First-principles data

| compound | symmetry | case | functional | remark | result |
|---|---|---|---|---|---|
| Sr2BaO3 | Immm, #71 | vacant barium site | r2SCAN with HSE06 band edges | - | free-to-bound emission linewidth at 300 K (electron capture in charge state -1) 0.50 eV |
| ZrO2 | P4_2/nmc, #137 | lithium interstitial | r2SCAN with HSE06 band edges | further charges may be stable | spectral width of the emission at T = 300 K (h⁺ capture, initial q = 0) 0.62 eV |
| CdHgMg2S4 | I-42m, #121 | vacant cadmium site | r2SCAN with HSE06 band edges | further charges may be stable | free-to-bound emission linewidth at 300 K (electron capture in charge state -1) 0.44 eV |
| coesite (SiO2) | C2/c, #15 | arsenic at the silicon position, 8f lattice site located at 0.22, 0.41, 0.46 | r2SCAN with HSE06 band edges | - | spectral width of the emission at T = 300 K (h⁺ capture, initial q = 0) 1.03 eV |